DFT results

Compound & Symmetry & Functional & Result \\
\hline
AgIn5Te8 & F-43m & r2SCAN+rVV10 & free-carrier plasma frequency 0.58 eV; root-mean-square Fermi velocity 3.28 ×10⁵ m/s; bulk resistivity × electron mean free path 708 ×10⁻¹⁶ Ω m² \\
ScCo4Ru & F-43m & r²SCAN & free-carrier plasma frequency 3.50 eV; root-mean-square Fermi velocity 3.31 ×10⁵ m/s; bulk resistivity × electron mean free path 14.9 ×10⁻¹⁶ Ω m²; spin polarisation of the current 36 % \\
Sc13Al2 & P-1 & r²SCAN & free-carrier plasma frequency 0.97 eV; root-mean-square Fermi velocity 0.96 ×10⁵ m/s; bulk resistivity × electron mean free path 55.0 ×10⁻¹⁶ Ω m²; plasma frequency along the direction where it is lowest 0.85 eV; largest intraband plasma frequency 1.13 eV; resistivity × MFP along the best axis 44.1 ×10⁻¹⁶ Ω m² \\
Co$_2$Ni & #12 & r²SCAN & free-carrier plasma frequency 6.55 eV; root-mean-square Fermi velocity 4.55 ×10⁵ m/s; bulk resistivity × electron mean free path 7.39 ×10⁻¹⁶ Ω m²; plasma frequency along the direction where it is lowest 6.10 eV; largest intraband plasma frequency 7.18 eV; resistivity × MFP along the best axis 6.09 ×10⁻¹⁶ Ω m² \\
Ba$_2$GeBi$_5$ & #107 & r2SCAN+rVV10 & free-carrier plasma frequency 3.28 eV; root-mean-square Fermi velocity 4.70 ×10⁵ m/s; bulk resistivity × electron mean free path 23.9 ×10⁻¹⁶ Ω m²; plasma frequency along the direction where it is lowest 1.70 eV; largest intraband plasma frequency 3.83 eV; resistivity × MFP along the best axis 18.0 ×10⁻¹⁶ Ω m² \\
LaPtH$_5$ & #15 & r²SCAN & free-carrier plasma frequency 1.61 eV; root-mean-square Fermi velocity 3.44 ×10⁵ m/s; bulk resistivity × electron mean free path 74.5 ×10⁻¹⁶ Ω m²; plasma frequency along the direction where it is lowest 1.18 eV; largest intraband plasma frequency 2.10 eV; resistivity × MFP along the best axis 61.5 ×10⁻¹⁶ Ω m² \\
InOY2Zr & P4/mmm, No. 123 & r²SCAN & free-carrier plasma frequency 3.17 eV; root-mean-square Fermi velocity 4.04 ×10⁵ m/s; bulk resistivity × electron mean free path 20.4 ×10⁻¹⁶ Ω m²; plasma frequency along the direction where it is lowest 3.14 eV; largest intraband plasma frequency 3.19 eV; resistivity × MFP along the best axis 20.0 ×10⁻¹⁶ Ω m² \\
CaY$_5$Mg$_6$ & #71 & r²SCAN & free-carrier plasma frequency 3.01 eV; root-mean-square Fermi velocity 3.59 ×10⁵ m/s; bulk resistivity × electron mean free path 20.8 ×10⁻¹⁶ Ω m²; plasma frequency along the direction where it is lowest 2.93 eV; largest intraband plasma frequency 3.12 eV; resistivity × MFP along the best axis 19.3 ×10⁻¹⁶ Ω m² \\
YAu2Si2 & P4/nmm & r²SCAN & free-carrier plasma frequency 3.80 eV; root-mean-square Fermi velocity 6.15 ×10⁵ m/s; bulk resistivity × electron mean free path 22.4 ×10⁻¹⁶ Ω m²; plasma frequency along the direction where it is lowest 2.44 eV; largest intraband plasma frequency 4.32 eV; resistivity × MFP along the best axis 18.0 ×10⁻¹⁶ Ω m² \\
Rb$_3$Np$_2$ZrSe$_6$ & #12 & r2SCAN+rVV10 & free-carrier plasma frequency 0.94 eV; root-mean-square Fermi velocity 1.93 ×10⁵ m/s; bulk resistivity × electron mean free path 135 ×10⁻¹⁶ Ω m²; plasma frequency along the direction where it is lowest 0.62 eV; largest intraband plasma frequency 1.31 eV; resistivity × MFP along the best axis 84.7 ×10⁻¹⁶ Ω m² \\
Sr$_2$Au$_3$Zn$_4$Al & #115 & r²SCAN & free-carrier plasma frequency 5.05 eV; root-mean-square Fermi velocity 6.53 ×10⁵ m/s; bulk resistivity × electron mean free path 14.0 ×10⁻¹⁶ Ω m²; plasma frequency along the direction where it is lowest 3.09 eV; largest intraband plasma frequency 5.78 eV; resistivity × MFP along the best axis 10.7 ×10⁻¹⁶ Ω m² \\
Ti2Rh5Sn & Pbam & r²SCAN & free-carrier plasma frequency 2.76 eV; root-mean-square Fermi velocity 3.38 ×10⁵ m/s; bulk resistivity × electron mean free path 22.6 ×10⁻¹⁶ Ω m²; plasma frequency along the direction where it is lowest 1.92 eV; largest intraband plasma frequency 3.38 eV; resistivity × MFP along the best axis 15.1 ×10⁻¹⁶ Ω m² \\